{"compound": "ZnRbP", "space_group": "P6̄m2", "system": "(112̄0)-oriented surface, 12.2 Å film", "method": "HISS+SOC", "calculated bandgap energy [eV]": 2.17}
{"compound": "LuLiRb₂Cl₆", "space_group": "Fm3̄m", "system": "neutral missing Li atom (v_Li), 40-atom cell, from the pure elements", "method": "PBEsol+D3", "remark": "doubtful: it includes the strain energy of another functional's geometry", "formation energy [eV]": 4.90}
{"compound": "L10 NiCo", "system": "(110)-oriented surface, 8.6 Å film", "method": "DFT-PBEsol", "work function φ [eV]": 4.86}
{"compound": "AuPd₃", "space_group": "I4/mmm", "system": "(100)-oriented surface, 5.9 Å film", "method": "DFT (r2SCAN)", "work function φ [eV]": 5.16}
{"compound": "SnSrBa₃S₅", "space_group": "Cm", "method": "DFT-PBEsol", "optical transition energy (median) [eV]": 4.433}
{"compound": "Ni₃RuLa₂", "space_group": "R3̄m", "system": "substitutional Y impurity at the La site (Y_La), 1 in 8", "method": "DFT (r2SCAN)", "D(E) averaged from about 0.4 eV below to about 0.4 eV above E_F [states/eV per atom]": 0.780}
{"compound": "CoNa₂Se₂", "space_group": "Ibam", "system": "substitutional Cr impurity at the Co site (Cr_Co), 1 in 6", "method": "DFT-PBEsol", "remark": "not the ground state", "a-axis lattice constant [angstrom]": 6.421, "lattice parameter b [angstrom]": 11.87, "length of lattice vector c [angstrom]": 5.693, "⟨d⟩ from the doped site to its 4 NNs [angstrom]": 2.318, "atomic volume change ΔΩ/Ω_0 [%]": -0.313}
{"compound": "Ta₂LuLaN₄O₂", "space_group": "Fmm2", "method": "RS-DDH", "energy at which optical absorption first reaches 10 per micrometre [eV]": 2.333, "reflectance R at λ = 589 nm [%]": 31.26, "refractive index at a wavelength of 589 nm": 3.532, "optical extinction coefficient at a wavelength of 589 nm": 0.120, "refractive index at a wavelength of 193 nm": 2.103, "optical extinction coefficient at a wavelength of 193 nm": 1.375}
{"compound": "AlPt₇", "space_group": "Fm3̄m", "system": "neutral missing Al atom (v_Al), 32-atom cell", "method": "SOGGA", "D(E) averaged from about 0.4 eV below to about 0.4 eV above E_F [states/eV per atom]": 0.991}
{"compound": "CdAg₄Ge₂S₇", "space_group": "Cc", "system": "substitutional Br impurity at the S site (Br_S) (site 6 of 7), 1 in 14", "method": "DFT (r2SCAN)", "energy of substitution [eV]": 0.42}
{"compound": "AlCoMn₂", "space_group": "F4̄3m", "system": "substitutional Zn impurity at the Al site (Zn_Al), 25% Zn", "method": "PBEsol+DMFT", "largest paramagnetic-state d-shell local moment at long times [μB]": 3.193, "largest instantaneous d-shell magnetic moment [μB]": 3.439}
{"compound": "Al₂Cu₄Y", "space_group": "I4/mmm", "method": "DFT (r2SCAN)", "D(E) averaged from about 0.2 eV below to about 0.2 eV above E_F [states/eV per atom]": 0.364}
{"compound": "In₃Au₃Pd₂", "space_group": "P31m", "system": "substitutional Ni impurity at the Au site (Ni_Au), 1 in 9", "method": "rev-vdW-DF2", "D(E) averaged from about 0.4 eV below to about 0.4 eV above E_F [states/eV per atom]": 0.296}
{"compound": "Zn₂MgS₃", "space_group": "Cmc2₁", "system": "(100)-oriented surface, 5.8 Å film", "method": "DFT-PBEsol", "EA [eV]": 3.43}
{"compound": "IrFe₃", "system": "film with its surfaces parallel to the (100) planes, about 8 Å thick ({0001} on the underlying hexagonal axes), with Co for the outermost Fe", "method": "hybrid DFT (HSE06)", "D(E) averaged from about 0.2 eV below to about 0.2 eV above E_F [states/eV per atom]": 0.389, "spin polarisation in the vicinity of the Fermi level [%]": -28.63, "maximum local spin moment [μB]": 3.201}
{"compound": "InAl3BP5", "space_group": "Cm", "method": "hybrid DFT (HSE06)", "calculated bandgap energy [eV]": 1.07}